Ti4Ga2CN (space group P-3m1)
functional: LAK
remark: doubtful: it includes the strain energy of another functional's geometry
energy of formation: -1.02 eV per atom

Sc₃AsSe₃Te₃ (space group R3m)
functional: rVV10
energy of formation: -1.09 eV per atom

W₃Mo (space group Pmm2)
functional: SevenNet-0 (machine-learned potential)
energy of formation: -0.08 eV per atom

Sc₃HfZr₂P₆ (space group C2/m)
functional: hybrid DFT (HSE06)
energy of formation: -1.62 eV per atom

HfZrTiSe4S2 (space group Cm)
functional: DFT (LDA)
remark: doubtful: it includes the strain energy of another functional's geometry
energy of formation: -1.37 eV per atom

SrCaNiGa (space group R3m)
functional: SevenNet-l3i5 (machine-learned potential)
energy of formation: -0.29 eV per atom

Ca₂Pd₃Si (space group R3̄m)
functional: PET-OMat-S (machine-learned potential)
energy of formation: -0.80 eV per atom

BaSr₃Mg₂Sb₂As₂ (space group Cm)
functional: MACE-MPA-0 (machine-learned potential)
energy of formation: -0.97 eV per atom

YPt₂Cu₃ (space group Imm2)
functional: DFT (PBEsol)
energy of formation: -0.53 eV per atom

Ti2ZnGa3 (space group R-3m)
functional: hybrid DFT (HSE06)
remark: doubtful: it includes the strain energy of another functional's geometry
energy of formation: -0.34 eV per atom

Ca₄N₂HI (space group R3̄m)
functional: DFT (LDA)
remark: doubtful: it includes the strain energy of another functional's geometry
energy of formation: -1.29 eV per atom

Ni5GeGa (space group P4/mmm)
functional: DFT (r2SCAN)
energy of formation: -0.14 eV per atom

BeZnCd₄S₆ (space group Cm)
functional: PET-OMAD-S (machine-learned potential)
energy of formation: -0.73 eV per atom

CaAuBi (space group P63mc)
functional: DFT (LDA)
remark: doubtful: it includes the strain energy of another functional's geometry
energy of formation: -0.77 eV per atom

Zr₄GaZnC₂ (space group P6̄m2)
functional: hybrid DFT (HSE06)
energy of formation: -0.75 eV per atom

TiAu₅ (space group Cmmm)
functional: r2SCAN+rVV10
energy of formation: -0.18 eV per atom